HSE06 run on Ba2Se3 (010) (#36), t_film = 4.4 Å finished: ionization potential (IP) = 5.31 eV
r2SCAN run on La2FeZnO6 (#148), neutral antisite iron on the zinc sublattice, supercell size: 40 atoms finished: electronic density of states near the Fermi level (within about 0.4 eV) = 0.180 states/eV per atom, largest atomic spin magnetic moment = 3.812 μB
PET-MAD-S 1.6 (machine-learned potential) run on K2PdS2 (010) (#36), t_film = 5.7 Å finished: surface energy γ = 0.42 J m-2
HSE06 run on Pt2AuGa2 (#127) (remark: doubtful: it includes the strain energy of another functional's geometry) finished: formation energy = -0.61 eV per atom